Calculated properties

Formula & Symmetry & Case & Theory & Remark & Result \\
\hline
CaCu2GaSi & I4mm & - & AM05 & - & ΔH$_f$ -0.36 eV atom⁻¹ \\
hexagonal Mn$_2$CSb & P6$_3$/mmc, No. 194 & - & HSE06 & - & near-Fermi-level density of states (DOS, window half-width ≈ 0.2 eV) 0.358 states/eV per atom; spin polarization ratio near the Fermi energy 23.11 %; maximum atom-resolved spin moment 4.003 μB \\
trigonal ScGaAlN$_3$ & P3m1, No. 156 & under uniaxial strain of -0.5% in the [1$\bar{1}$00] direction & PET-OMat-S (machine-learned potential) & - & strain energy E$_s$ 0.233 meV/atom; σ$_{uniaxial}$ (tensile > 0) -1.626 GPa \\
Ag3TeF & R3 & - & r2SCAN+D3(BJ) & - & electron effective mass 0.49 m₀ \\
trigonal Na$_3$Nb$_2$BiO$_9$ & P$\bar{3}$m1, No. 164 & - & vdW-DF3-opt1 & - & electron effective mass 0.37 m₀ \\
orthorhombic Mn$_2$Co$_3$Al & Cmmm, No. 65 & - & PBEsol & - & near-Fermi-level density of states (DOS, window half-width ≈ 0.2 eV) 0.440 states/eV per atom; spin polarization ratio near the Fermi energy 89.56 %; maximum atom-resolved spin moment 2.624 μB \\
trigonal WTi$_2$S$_5$Te & P3m1, No. 156 & - & r2SCAN+D3(BJ) & - & near-Fermi-level density of states (DOS, window half-width ≈ 0.2 eV) 0.505 states/eV per atom; spin polarization ratio near the Fermi energy -0.97 %; maximum atom-resolved spin moment 0.132 μB \\
half-Heusler HfPtGe & F-43m & +3.6% uniaxial strain along [001], other dimensions held & PET-OMAD-S (machine-learned potential) & - & strain energy E$_s$ 15.29 meV/atom; σ$_{uniaxial}$ (tensile > 0) 6.946 GPa \\
rhombohedral HfTiNiW$_3$ & R3m, No. 160 & - & MS1 & - & atomic volume 16.3 Å^3/atom \\
Zn6SeSTe4 & I222 & -2.4% biaxial strain in the (010) plane & Stillinger-Weber (force field) & doubtful: it relaxed to a cell whose proportions differ from the given one's by over 8% & atomic volume 24.2 Å^3/atom \\
monoclinic Lu$_2$BiSbO$_8$ & C2, No. 5 & - & HISS & - & theoretical band gap 3.40 eV \\
orthorhombic WMo$_5$ & Cmmm, No. 65 & - & optPBE-vdW & - & near-Fermi-level density of states (DOS, window half-width ≈ 0.2 eV) 0.619 states/eV per atom \\